{"compound": "CCCC* dissociation to 2 C2* on the Al/Sc termination of Al3Sc(111)", "method": "r2SCAN+rVV10//rev-vdW-DF2", "remark": "not checked against measurements; the surface itself rearranges", "reaction energy (each species adsorbed separately) [eV]": -0.82}
{"compound": "amorphous hydrogenated silicon carbonitride (a-SiCN:H) containing 39 at.% hydrogen (Si36N22C28H54 model)", "system": "reaction Si-CH3 + HCl → Si-Cl + CH4 of one molecule with one Si-CH3 bond, lowest located in a site search for this bond type", "method": "PBE0-D3(BJ) on r2SCAN+rVV10 geometries", "remark": "the same calculation in r2SCAN+rVV10 missed its lab check on reaction energies; the glass is a bond-switching model", "reaction energy (from the free gas and the empty glass, with the by-product removed to the gas, negative if favourable) [eV]": -1.30}
{"compound": "CH4* -> CH3* + H* on PtSi(011) with Si termination, in the b < a < c setting", "method": "r2SCAN+rVV10//rev-vdW-DF2", "remark": "not checked against measurements", "reaction energy (each species adsorbed separately) [eV]": -1.39}
{"compound": "chlorine transfer from adsorbed SiCl3OH to the Si-terminated (10-11) surface of hexagonal MoSi2 to form adsorbed SiCl2OH", "method": "rev-vdW-DF2", "remark": "not checked against measurements", "reaction energy (each species adsorbed separately) [eV]": -1.12}
{"compound": "otherwise H-covered Si(110)", "system": "reaction Si2H5* → SiH* + SiH4(g) (elimination from an adsorbed fragment; the group's SiH3 leaves with one of its own H atoms) at two bonded surface atoms (Ge-Si2H5 and Ge-H), 1.25 nm² cell", "method": "ωB97M-V//r2SCAN+rVV10", "remark": "not checked against measurements", "reaction energy (to the separated products) [eV]": 2.13}
{"compound": "decomposition of adsorbed CHCC to adsorbed CH and adsorbed C2 on the Cu(111) surface", "method": "rev-vdW-DF2", "remark": "not checked against measurements", "reaction energy (each species adsorbed separately) [eV]": 1.08}
{"compound": "phosphosilicate glass (PSG) with P:Si = 1:8 (Si32P4O74 model)", "system": "reaction P-O + H2 → P-H + H-O of one molecule with one P-O bond, for one 1.58 Å P–O bond chosen for a low-energy transition state, attacked P bonded to 4 O, leaving O bonded to 1 P and 1 Si with a bond angle of 143°", "method": "PBE0-D3(BJ) on r2SCAN+rVV10 geometries", "remark": "the same calculation in r2SCAN+rVV10 missed its lab check on reaction energies; the glass is a bond-switching model", "reaction energy (from the free gas and the empty glass, negative if favourable) [eV]": -0.07}
{"compound": "reaction Ru(Me-amd)* + O* → Ru(CH3NC(CH2)NCH3)* + OH* on Ru(10-11)", "system": "Me-amd: N,N'-dimethylacetamidinate", "method": "RPBE//rev-vdW-DF2", "remark": "this method puts whole depositions too far uphill", "reaction energy (each species adsorbed separately) [eV]": 0.26}
{"compound": "formation of TiCpCl2* + AlH3Cl* from TiCpCl3* + AlH3* on the Al-terminated Al3Ti(110) slab", "method": "r2SCAN+rVV10//rev-vdW-DF2", "remark": "this method puts whole depositions too far uphill; may include the slab's own magnetism", "reaction energy (each species adsorbed separately) [eV]": -1.07}
{"compound": "elementary step CH3CH* + * → CH2CH* + H* on Ni(111)", "method": "RPBE//rev-vdW-DF2", "remark": "not checked against measurements", "reaction energy (each species adsorbed separately) [eV]": 0.15}
{"compound": "clean molybdenum (110) surface", "system": "reaction MoOCl4 → MoOCl3* + Cl* at a full inhibitor layer of acetylacetone (enol) (bound by Hacac → C5H7O2* + ½ H2; 3.3 per nm²), cell footprint 1.54 nm²", "method": "optB88-vdW//r2SCAN+rVV10", "remark": "not checked against measurements; a product has no bond to the surface, and might desorb", "reaction energy (from the separated reactants to the adsorbed products) [eV]": -1.50}
{"compound": "F atom transfer from adsorbed CCCHCCF2 to the Al-terminated θ-CuAl2(001) surface, leaving CCCHCCF*", "method": "rev-vdW-DF2", "remark": "not checked against measurements", "reaction energy (each species adsorbed separately) [eV]": -1.90}
{"compound": "α-cristobalite SiO2(101) surface with a single-silanol density of 4.9 nm⁻²", "system": "reaction Ta-O-H* + Hf(NMe2)4 → Ta-O-Hf(NMe2)3* + HNMe2 (next cycle's ligand exchange; following O-H* + TaCl5 → O-TaCl4* + HCl and then O-TaCl4* + H2O → O-TaCl3(OH)* + HCl and then O-TaCl3(OH)* + H2O → O-TaCl2(OH)2* + HCl and then O-TaCl2(OH)2* + H2O → O-TaCl(OH)3* + HCl and then O-TaCl(OH)3* + H2O → O-Ta(OH)4* + HCl; the grafted Ta is bonded to one O and one OH of the surface), cell cross-section 1.63 nm² parallel to the surface", "method": "HSE06-D3(BJ)//r2SCAN+rVV10", "remark": "not checked against measurements", "reaction energy (from the separated reactants to the separated products) [eV]": -1.74, "reaction energy (from the separated reactants to the adsorbed products, before desorption) [eV]": -2.46, "desorption energy of the gaseous product [eV]": 0.72}
{"compound": "reaction Ir(Me-amd)(CO)2* → Ir(CH3NC(CH3)NCH2)(CO)2* + H* on Ir(111)", "system": "Me-amd: N,N'-dimethylacetamidinate", "method": "RPBE//rev-vdW-DF2", "remark": "this method puts whole depositions too far uphill", "reaction energy (each species adsorbed separately) [eV]": 0.40}
{"compound": "the reaction MoI3* → MoI2* + I* on Si-terminated Mo3Si(110)", "method": "r2SCAN+rVV10//rev-vdW-DF2", "remark": "this method puts whole depositions too far uphill", "reaction energy (each species adsorbed separately) [eV]": 0.13}
{"compound": "H-covered Ge(001)-2×1", "system": "reaction H* + H* → H2(g) (recombinative desorption; both atoms leave one Ge atom) with both atoms from the first of two neighbouring top atoms that aren't dimerised (GeH-H and GeH-H), 2.56 nm² cell", "method": "HSE06-D3(BJ)//r2SCAN+rVV10", "remark": "not checked against measurements", "reaction energy (to the separated products) [eV]": 0.95, "reaction energy (to the adsorbed products, before desorption) [eV]": 1.00}